DFT results

According to RPBE, the Co-decorated Σ13 [001](510) symmetrical tilt boundary in fcc copper (solute coverage 1.02 atoms/nm²) (remark: the same calculation in r2SCAN missed its lab check; the functionals disagree on the sign) has a segregation energy from its most stable site in bulk Cu (negative if bound) (most stable site) of 0.08 eV.